Crystal & System & Theory & Remark & E$_{B}$(Si 2p3/2) (E$_{F}$ = 0, calibrated to one experimental line) [eV] & Si 2p3/2 binding energy shift relative to the substrate peak [eV] & Initial-state part of BE(Si 2p3/2) − BE(substrate Si 2p3/2) [eV] & Core-hole screening contribution to the Si 2p3/2 BE shift relative to the substrate signal [eV] \\
\hline
clean (010)-oriented NiSi surface (Pnma convention, b shorter than a and c) & surface Si atom (bonded to 4 Ni and Si, and to Si of the adsorbate; 0.1 Å above the adsorbate-free surface's top heavy atom) beside reacted SiBr4 (split into Br3Si (on Ni and Si) and Br (on Si)), surface coverage 0.89 nm⁻² & r²SCAN ΔSCF on r²SCAN+rVV10 geometries & its lab check passed, but had no case like this; the thin slab distorts; the surface is metastable, as it has a lower form; other products may be lower & 99.27 & -0.30 & -0.32 & 0.02 \\